Relaxed structures from a DFT study of the etch step COF2(g) → COF (on 1 Al and 1 O) + F (on 1 Al) (COF2 breaking its C-F bond) on bare α-Al2O3(1-102)

They can include metastable forms, forms that only their symmetry keeps from distorting, and reference structures, such as a clean host or a free molecule. Many lattices were held, and may come from another functional. Learned potentials proposed many of the starting structures, and made any amorphous part.

A slab (60 Al, 1 C, 2 F and 91 O atoms), relaxed in r2SCAN+rVV10 with the first 50 atoms held:
154
Lattice="10.7983 0 0 0.6738 11.2722 0 0 0 25" pbc="T T F"
O 1.942 0.214 6
O 6.597 0.615 6
O 8.556 2.468 6
O 2.412 2.869 6
O 4.371 4.723 6
O 9.026 5.123 6
O 10.985 6.977 6
O 4.841 7.378 6
O 6.8 9.231 6
O 0.657 9.632 6
Al 8.32 0.701 6.405
Al 1.066 1.7 6.405
Al 4.136 2.955 6.405
Al 7.68 3.955 6.405
Al 10.75 5.21 6.405
Al 3.495 6.209 6.405
Al 6.565 7.464 6.405
Al 10.109 8.464 6.405
Al 2.38 9.719 6.405
Al 5.924 10.718 6.405
O 10.227 0.906 6.92
O 4.373 1.151 6.92
O 6.042 3.16 6.92
O 10.987 3.405 6.92
O 1.858 5.415 6.92
O 6.802 5.66 6.92
O 8.472 7.669 6.92
O 2.617 7.914 6.92
O 4.287 9.924 6.92
O 9.231 10.169 6.92
Al 2.884 0.315 7.686
Al 6.163 1.457 7.686
Al 9.498 2.569 7.686
Al 1.979 3.712 7.686
Al 5.314 4.824 7.686
Al 8.592 5.966 7.686
Al 1.129 7.078 7.686
Al 4.408 8.221 7.686
Al 7.743 9.333 7.686
Al 11.021 10.475 7.686
O 7.975 1.323 8.135
O 1.775 1.754 8.135
O 3.791 3.577 8.135
O 8.389 4.008 8.135
O 10.404 5.831 8.135
O 4.204 6.263 8.135
O 6.22 8.086 8.135
O 10.818 8.517 8.135
O 2.035 10.34 8.135
O 6.633 10.772 8.135
O 5.483 1.724 9.416
O 10.087 2.151 9.404
O 1.31 3.981 9.403
O 5.905 4.401 9.418
O 7.913 6.229 9.412
O 1.729 6.662 9.41
O 3.738 8.495 9.411
O 8.337 8.913 9.411
O 10.344 10.742 9.408
O 4.152 11.176 9.416
Al 8.59 0.926 9.804
Al 1.099 2.064 9.793
Al 4.408 3.184 9.808
Al 7.718 4.308 9.804
Al 11.026 5.43 9.802
Al 3.541 6.56 9.807
Al 6.841 7.686 9.804
Al 10.147 8.809 9.803
Al 2.655 9.951 9.801
Al 5.964 11.074 9.805
O 7.089 0.097 10.5
O 1.238 0.356 10.505
O 2.91 2.359 10.516
O 7.841 2.599 10.497
O 9.524 4.601 10.491
O 3.664 4.852 10.514
O 5.344 6.852 10.495
O 10.277 7.101 10.492
O 1.158 9.117 10.485
O 6.095 9.364 10.495
Al 3.036 0.652 11.201
Al 6.346 1.773 11.198
Al 9.631 2.898 11.186
Al 2.181 4.025 11.212
Al 5.482 5.14 11.202
Al 8.778 6.263 11.195
Al 1.286 7.406 11.179
Al 4.602 8.533 11.178
Al 7.899 9.657 11.185
Al 11.203 10.785 11.177
O 0.653 2.813 11.526
O 4.844 0.546 11.593
O 9.453 0.968 11.566
O 5.254 3.218 11.599
O 7.289 5.034 11.591
O 1.095 5.473 11.572
O 3.103 7.32 11.565
O 7.704 7.728 11.579
O 9.708 9.559 11.57
O 3.52 10 11.582
O 0.609 7.714 12.831
O 5.221 8.131 12.848
O 1.039 10.376 12.837
O 2.359 0.984 12.899
O 6.959 1.376 12.869
O 9.018 3.165 12.878
O 4.797 5.438 12.854
O 9.402 5.859 12.855
O 7.236 9.954 12.854
O 2.731 3.575 12.961
Al 1.205 2.439 13.198
Al 5.477 0.124 13.3
Al 8.81 1.282 13.311
Al 4.548 3.488 13.337
Al 7.926 4.58 13.335
Al 0.408 5.725 13.293
Al 3.717 6.895 13.279
Al 7.037 7.984 13.312
Al 10.298 9.127 13.293
Al 2.822 10.211 13.287
O 10.621 1.507 14.004
O 2.207 6.123 13.993
O 4.669 1.778 14.117
O 6.397 3.777 14.087
O 0.575 4.012 14.05
O 7.162 6.28 14.08
O 8.815 8.3 14.07
O 2.979 8.557 14.071
O 4.637 10.545 14.053
O 9.584 10.81 14.057
Al 0.673 10.994 14.549
Al 3.13 0.869 14.559
Al 6.651 1.992 14.605
Al 5.526 5.479 14.58
Al 9.059 6.48 14.59
Al 1.327 7.748 14.563
Al 4.874 8.734 14.585
Al 7.95 10.008 14.58
Al 9.792 3.214 14.802
Al 2.407 4.515 14.814
O 6.386 0.222 14.988
O 8.375 2.055 15.004
O 4.169 4.31 14.969
O 8.844 4.716 15.007
O 10.785 6.581 14.95
O 4.641 6.97 14.971
O 6.594 8.842 14.985
O 11.251 9.237 14.967
O 2.406 11.082 15
O 2.139 2.355 15.322
C 1.305 2.372 16.328
O 10.92 2.668 16.336
F 1.896 4.712 16.413
F 1.85 1.954 17.445

A slab (60 Al, 1 C, 2 F and 91 O atoms), relaxed in r2SCAN+rVV10 with the first 50 atoms held:
154
Lattice="10.7983 0 0 0.6738 11.2722 0 0 0 25" pbc="T T F"
O 1.942 0.214 6
O 6.597 0.615 6
O 8.556 2.468 6
O 2.412 2.869 6
O 4.371 4.723 6
O 9.026 5.123 6
O 10.985 6.977 6
O 4.841 7.378 6
O 6.8 9.231 6
O 0.657 9.632 6
Al 8.32 0.701 6.405
Al 1.066 1.7 6.405
Al 4.136 2.955 6.405
Al 7.68 3.955 6.405
Al 10.75 5.21 6.405
Al 3.495 6.209 6.405
Al 6.565 7.464 6.405
Al 10.109 8.464 6.405
Al 2.38 9.719 6.405
Al 5.924 10.718 6.405
O 10.227 0.906 6.92
O 4.373 1.151 6.92
O 6.042 3.16 6.92
O 10.987 3.405 6.92
O 1.858 5.415 6.92
O 6.802 5.66 6.92
O 8.472 7.669 6.92
O 2.617 7.914 6.92
O 4.287 9.924 6.92
O 9.231 10.169 6.92
Al 2.884 0.315 7.686
Al 6.163 1.457 7.686
Al 9.498 2.569 7.686
Al 1.979 3.712 7.686
Al 5.314 4.824 7.686
Al 8.592 5.966 7.686
Al 1.129 7.078 7.686
Al 4.408 8.221 7.686
Al 7.743 9.333 7.686
Al 11.021 10.475 7.686
O 7.975 1.323 8.135
O 1.775 1.754 8.135
O 3.791 3.577 8.135
O 8.389 4.008 8.135
O 10.404 5.831 8.135
O 4.204 6.263 8.135
O 6.22 8.086 8.135
O 10.818 8.517 8.135
O 2.035 10.34 8.135
O 6.633 10.772 8.135
O 5.487 1.723 9.412
O 10.094 2.151 9.412
O 1.302 3.979 9.412
O 5.909 4.406 9.41
O 7.916 6.234 9.411
O 1.724 6.661 9.411
O 3.731 8.488 9.412
O 8.338 8.915 9.412
O 10.344 10.743 9.412
O 4.153 11.169 9.412
Al 8.592 0.928 9.804
Al 1.106 2.051 9.804
Al 4.409 3.18 9.802
Al 7.719 4.306 9.804
Al 11.022 5.436 9.804
Al 3.535 6.562 9.803
Al 6.837 7.691 9.804
Al 10.149 8.816 9.804
Al 2.652 9.946 9.804
Al 5.965 11.071 9.805
O 7.095 0.096 10.498
O 1.234 0.344 10.496
O 2.911 2.35 10.495
O 7.847 2.598 10.497
O 9.524 4.604 10.495
O 3.664 4.854 10.495
O 5.339 6.859 10.497
O 10.278 7.107 10.496
O 1.155 9.113 10.495
O 6.093 9.362 10.496
Al 3.041 0.641 11.187
Al 6.352 1.765 11.193
Al 9.653 2.895 11.187
Al 2.166 4.021 11.185
Al 5.468 5.15 11.186
Al 8.779 6.276 11.185
Al 1.285 7.405 11.186
Al 4.595 8.531 11.187
Al 7.898 9.659 11.188
Al 11.207 10.786 11.189
O 4.851 0.544 11.58
O 9.454 0.97 11.582
O 0.667 2.798 11.579
O 5.272 3.224 11.574
O 7.278 5.054 11.577
O 1.089 5.479 11.579
O 3.094 7.307 11.579
O 7.701 7.734 11.579
O 9.709 9.56 11.58
O 3.517 9.987 11.58
O 2.369 0.939 12.856
O 6.961 1.376 12.868
O 8.984 3.196 12.854
O 2.788 3.627 12.854
O 4.791 5.443 12.859
O 9.396 5.881 12.854
O 0.617 7.702 12.856
O 5.212 8.133 12.856
O 7.228 9.957 12.856
O 1.029 10.388 12.856
Al 5.453 0.134 13.311
Al 8.771 1.242 13.31
Al 1.26 2.379 13.303
Al 4.602 3.485 13.296
Al 7.875 4.633 13.3
Al 0.409 5.75 13.303
Al 3.691 6.891 13.304
Al 7.026 8.004 13.305
Al 10.306 9.143 13.306
Al 2.841 10.257 13.306
O 10.571 1.546 14.068
O 4.715 1.789 14.069
O 6.382 3.805 14.054
O 0.534 4.046 14.066
O 2.204 6.052 14.073
O 7.148 6.299 14.067
O 8.815 8.308 14.07
O 2.964 8.552 14.074
O 4.63 10.563 14.073
O 9.577 10.807 14.072
Al 3.08 0.994 14.581
Al 6.616 2.002 14.626
Al 9.695 3.249 14.579
Al 2.435 4.25 14.574
Al 5.515 5.502 14.575
Al 9.05 6.502 14.581
Al 1.325 7.758 14.584
Al 4.867 8.757 14.583
Al 7.938 10.012 14.582
Al 0.681 11.014 14.581
O 6.388 0.222 14.994
O 8.351 2.081 14.988
O 2.2 2.485 14.983
O 4.166 4.314 15.009
O 8.815 4.735 14.987
O 10.775 6.589 14.987
O 4.633 6.984 14.986
O 6.591 8.841 14.989
O 11.248 9.245 14.989
O 2.406 11.101 14.991
F 6.01 2.725 16.639
F 4.136 1.749 16.994
C 4.81 2.845 17.258
O 4.521 3.712 17.98

A slab (60 Al, 1 C, 2 F and 91 O atoms), relaxed in r2SCAN+rVV10 with the first 50 atoms held:
154
Lattice="10.7983 0 0 0.6738 11.2722 0 0 0 25" pbc="T T F"
O 1.942 0.214 6
O 6.597 0.615 6
O 8.556 2.468 6
O 2.412 2.869 6
O 4.371 4.723 6
O 9.026 5.123 6
O 10.985 6.977 6
O 4.841 7.378 6
O 6.8 9.231 6
O 0.657 9.632 6
Al 8.32 0.701 6.405
Al 1.066 1.7 6.405
Al 4.136 2.955 6.405
Al 7.68 3.955 6.405
Al 10.75 5.21 6.405
Al 3.495 6.209 6.405
Al 6.565 7.464 6.405
Al 10.109 8.464 6.405
Al 2.38 9.719 6.405
Al 5.924 10.718 6.405
O 10.227 0.906 6.92
O 4.373 1.151 6.92
O 6.042 3.16 6.92
O 10.987 3.405 6.92
O 1.858 5.415 6.92
O 6.802 5.66 6.92
O 8.472 7.669 6.92
O 2.617 7.914 6.92
O 4.287 9.924 6.92
O 9.231 10.169 6.92
Al 2.884 0.315 7.686
Al 6.163 1.457 7.686
Al 9.498 2.569 7.686
Al 1.979 3.712 7.686
Al 5.314 4.824 7.686
Al 8.592 5.966 7.686
Al 1.129 7.078 7.686
Al 4.408 8.221 7.686
Al 7.743 9.333 7.686
Al 11.021 10.475 7.686
O 7.975 1.323 8.135
O 1.775 1.754 8.135
O 3.791 3.577 8.135
O 8.389 4.008 8.135
O 10.404 5.831 8.135
O 4.204 6.263 8.135
O 6.22 8.086 8.135
O 10.818 8.517 8.135
O 2.035 10.34 8.135
O 6.633 10.772 8.135
O 5.487 1.724 9.411
O 10.094 2.151 9.412
O 1.302 3.979 9.412
O 5.909 4.406 9.411
O 7.916 6.234 9.411
O 1.724 6.66 9.412
O 3.731 8.488 9.412
O 8.338 8.915 9.412
O 10.345 10.742 9.412
O 4.153 11.169 9.412
Al 8.593 0.928 9.804
Al 1.106 2.052 9.804
Al 4.409 3.18 9.803
Al 7.719 4.306 9.804
Al 11.022 5.436 9.804
Al 3.535 6.562 9.804
Al 6.837 7.691 9.804
Al 10.149 8.816 9.804
Al 2.652 9.946 9.804
Al 5.964 11.071 9.804
O 7.095 0.096 10.497
O 1.234 0.344 10.496
O 2.911 2.35 10.495
O 7.848 2.599 10.496
O 9.524 4.604 10.495
O 3.664 4.853 10.495
O 5.339 6.859 10.496
O 10.278 7.107 10.496
O 1.155 9.113 10.495
O 6.093 9.362 10.495
Al 3.041 0.641 11.188
Al 6.352 1.765 11.191
Al 9.653 2.895 11.187
Al 2.166 4.021 11.185
Al 5.468 5.15 11.185
Al 8.779 6.276 11.186
Al 1.284 7.405 11.186
Al 4.595 8.531 11.187
Al 7.898 9.659 11.187
Al 11.207 10.785 11.188
O 4.851 0.543 11.579
O 9.455 0.97 11.581
O 0.666 2.798 11.579
O 5.272 3.224 11.574
O 7.278 5.053 11.577
O 1.088 5.479 11.579
O 3.094 7.307 11.579
O 7.701 7.734 11.579
O 9.708 9.56 11.58
O 3.517 9.988 11.58
O 2.369 0.939 12.857
O 6.962 1.376 12.866
O 8.984 3.195 12.855
O 2.786 3.626 12.854
O 4.792 5.443 12.858
O 9.396 5.881 12.854
O 0.616 7.702 12.856
O 5.211 8.133 12.856
O 7.228 9.957 12.856
O 1.028 10.388 12.856
Al 5.452 0.133 13.309
Al 8.772 1.242 13.31
Al 1.261 2.378 13.304
Al 4.6 3.486 13.296
Al 7.875 4.633 13.302
Al 0.409 5.749 13.304
Al 3.691 6.89 13.305
Al 7.025 8.003 13.305
Al 10.305 9.143 13.306
Al 2.84 10.256 13.307
O 10.57 1.546 14.069
O 4.715 1.789 14.063
O 6.383 3.804 14.057
O 0.534 4.045 14.067
O 2.203 6.052 14.071
O 7.148 6.299 14.068
O 8.814 8.308 14.07
O 2.964 8.551 14.074
O 4.63 10.563 14.073
O 9.576 10.807 14.071
Al 3.081 0.992 14.585
Al 6.616 2.001 14.62
Al 9.695 3.249 14.58
Al 2.434 4.25 14.574
Al 5.513 5.5 14.575
Al 9.05 6.503 14.581
Al 1.324 7.758 14.584
Al 4.867 8.756 14.584
Al 7.938 10.011 14.581
Al 0.68 11.014 14.581
O 6.388 0.222 14.992
O 8.35 2.082 14.989
O 2.203 2.484 14.985
O 4.164 4.316 15.004
O 8.816 4.735 14.988
O 10.775 6.589 14.987
O 4.633 6.983 14.988
O 6.59 8.842 14.99
O 11.246 9.245 14.989
O 2.404 11.099 14.991
F 5.931 2.681 16.655
F 4.152 1.517 16.92
C 4.71 2.671 17.233
O 4.302 3.487 17.956
